Task: estimate the LAK ΔSCF on r2SCAN geometries result for an Al atom (bonded to 4 O at 1.73 to 1.80 Å; 2.7 Å into the amorphous Al2O3 from the electrode's outer plane) in a stack of a-Al2O3 between two TiN(001) contacts (remark: atoms' shifts narrowly missed their lab check; one small model of the interface; the stack has a lower, rebuilt form; the oxide's binding energies are probably too high).
Answer: core-level Al 2p binding energy (from the Fermi level, calibrated to one measured line) 75.37 eV

Q: What does PBEsol ΔSCF on r2SCAN geometries give for an added Al atom (bonded to 5 O at 1.84 to 1.98 Å; 2.4 Å into the monoclinic HfO2(010) from the electrode's outer plane) at Al on N's site (2.4 Å into the monoclinic HfO2(010) from the electrode's outer plane) in a stack of O-enriched TiN(001)/monoclinic HfO2(010)/TiN(001) heterostructure (O excess of 3.7 nm⁻²) (remark: atoms' shifts narrowly missed their lab check; one small model of the interface; includes a wider rearrangement of the stack; atoms move off their sites; the oxide's binding energies are probably too high)?
A: The core-level Al 2p binding energy (from the Fermi level, calibrated to one measured line) is 75.13 eV.

Task: estimate the r2SCAN ΔSCF result for the mean line of the regular Al atoms inside the electrode in a stack of Ti3AlC(001)/m-HfO2(001)/Ti3AlC(001) stack (remark: one small model of the interface).
Answer: core-level Al 2p binding energy (from the Fermi level, calibrated to one measured line) 72.07 eV

Task: estimate the r2SCAN ΔSCF result for an Al atom (bonded to 4 O at 1.80 to 1.96 Å and 2 Mo at 2.70 to 2.78 Å; 1.6 Å from the defect's centre; 2.4 Å into the amorphous Al2O3 from the electrode's outer plane) at an O vacancy (1.2 Å outside the electrode's outer plane) in a stack of Mo(110)/amorphous Al2O3/Mo(110) with an excess of 6.2 O atoms nm⁻² (remark: atoms' shifts narrowly missed their lab check; one small model of the interface; the stack has a lower, rebuilt form; the oxide's binding energies are probably too high).
Answer: core-level Al 2p binding energy (from the Fermi level, calibrated to one measured line) 73.78 eV

Q: What does r2SCAN ΔSCF give for an added Al atom (bonded to 1 O at 1.87 Å and 10 W at 2.69 to 3.19 Å; in the electrode's outer plane) at Al on W's site (in the electrode's outer plane) in a stack of W(110)/m-HfO2(010)/W(110) stack with 5.6 extra O atoms per nm² (remark: atoms' shifts narrowly missed their lab check; one small model of the interface; the oxide's binding energies are probably too high)?
A: The core-level Al 2p binding energy (from the Fermi level, calibrated to one measured line) is 72.74 eV.

Q: What does LAK ΔSCF on r2SCAN geometries give for an Al atom (bonded to 5 O at 1.77 to 1.98 Å; 3.7 Å into the amorphous Al2O3 from the electrode's outer plane) in a stack of amorphous Al2O3 between Ru(0001) electrodes (remark: atoms' shifts narrowly missed their lab check; one small model of the interface; the stack has a lower, rebuilt form; the oxide's binding energies are probably too high)?
A: The core-level Al 2p binding energy (from the Fermi level, calibrated to one measured line) is 74.76 eV.

Task: estimate the r2SCAN ΔSCF result for an Al atom (bonded to 5 O at 1.79 to 1.99 Å; 3.9 Å into the amorphous Al2O3 from the electrode's outer plane) in a stack of W(110)/amorphous Al2O3/W(110) stack (remark: atoms' shifts narrowly missed their lab check; one small model of the interface; the stack has a lower, rebuilt form; the oxide's binding energies are probably too high).
Answer: core-level Al 2p binding energy (from the Fermi level, calibrated to one measured line) 75.17 eV

Task: estimate the r2SCAN ΔSCF result for an added Al atom (bonded to 1 O at 1.76 Å and 3 N at 1.83 to 2.00 Å; 0.3 Å outside the electrode's outer plane) at Al on Ta's site (0.3 Å outside the electrode's outer plane) in a stack of amorphous Al2O3 between TaN(001) electrodes with 4.8 more O per nm² (remark: atoms' shifts narrowly missed their lab check; one small model of the interface; the stack has a lower, rebuilt form; the oxide's binding energies are probably too high).
Answer: core-level Al 2p binding energy (from the Fermi level, calibrated to one measured line) 74.37 eV

Q: What does r2SCAN ΔSCF on HSE06 geometries give for the mean line of the regular Al atoms inside the amorphous Al2O3 in a stack of Al2O3 on As-terminated In0.5Ga0.5As(001) (remark: one small model of the interface; the alloy is an ordered stand-in)?
A: The core-level Al 2p binding energy (from the valence band maximum of In0.5Ga0.5As, calibrated to one measured line) is 75.85 eV.

Task: estimate the LAK ΔSCF on r2SCAN geometries result for an Al atom (bonded to 3 O at 1.74 to 1.78 Å and 1 Pt at 2.45 Å; 2.1 Å into the amorphous Al2O3 from the electrode's outer plane) in a stack of amorphous Al2O3 between Pt(111) electrodes (remark: atoms' shifts narrowly missed their lab check; one small model of the interface; the oxide's binding energies are probably too high).
Answer: core-level Al 2p binding energy (from the Fermi level, calibrated to one measured line) 72.91 eV